Simulation summary

Compound & System & Method & Remark & ¹⁷O quadrupolar coupling constant C_Q [MHz] \\
\hline
amorphous In2O3 & O atom (bonded to 3 In; 3.40 Å from the defect) at interstitial H (charge -1; as a hydroxyl; nearest metals In at 2.6 Å, In at 2.7 Å, In at 2.7 Å, In at 2.8 Å and In at 2.9 Å) & HSE06 on r2SCAN geometries & such values missed their lab check; a learned potential made the glass; it may ionize in a larger cell; metals trap two of the electrons, and in HSE06 such forms are almost never as stable as charge +1; includes a lasting rearrangement of the glass & 4.56 \\